am-InGaZnO4, O atom (bonded to 1 In, 1 Ga and 1 Zn at 1.88 to 2.13 Å), defect-free quenched configuration #8; LAK on r2SCAN geometries (remark: such values missed their lab check; a learned potential made the glass); oxygen-17 quadrupolar coupling C_Q: 3.08 MHz